Within DFT (PBEsol), Sc6Co8Ir8Si7 (Fm-3m) (compare: mixture) is found to have a GGA-PBEsol atomic volume of 13.58 Å^3/atom, a PBEsol formation energy of -0.800 eV atom⁻¹ and a largest atomic magnetic moment calculated with the PBEsol functional of 0.52 μ_B.